First-principles data

crystal  space group  case  theory  remark  calculated lowest direct band-gap energy E_dir [eV]  experiment
In₂B₂PAs₃  Cm, No. 8  -  r²SCAN  doubtful: the gap is so narrow that the bands may be crossed or inverted  0.052  -
lithium sulfide  P6₃/mmc, No. 194  -  HSE06@PBE  -  4.642  -
rutile magnesium fluoride  -  (1 0 1) slab, 12.8 Å film  HSE  -  8.264  bulk MgF2 (P42/mnm): band gap 12.2 eV
cadmium diarsenide  P4₁2₁2, No. 92  (0 0 1) slab, 10.3 Å film  HSE  -  1.916  -
CdI2-type CaI2  P-3m1  sheet, 2 layers  HSE06+D3  -  5.469  -
Zn₃S₂Te  P3m1, No. 156  (112̄0) slab, 5.9 Å film  HSE  -  2.968  -
LiLuSTe  P3m1, No. 156  -  AM05  -  2.565  -
Na₂Pb₂S₃ (sodium lead sulfide)  C2/m, No. 12  -  SCAN+rVV10  -  1.554  -